DFT results

| Crystal | Symmetry | Case | Method | Remark | A_iso(¹⁹⁷Au) [MHz] | ¹⁹⁷Au anisotropic hyperfine coupling b (A∥ = a + 2b) [MHz] |
|---|---|---|---|---|---|---|
| diamond cubic Si | Fd-3m | Au on Si's site next to interstitial H, charge +1, spin 1/2, about C1 symmetry, nucleus: Au with 1 H at 1.73 Å and 4 Si at 2.36 to 2.60 Å, part of the defect, 2.49 Å from the atom with the most spin | PBEsol on HSE06 geometries | transition-metal guests' couplings missed their lab check; rough, as it's sensitive to the k-mesh | -10.9 | 13.4 |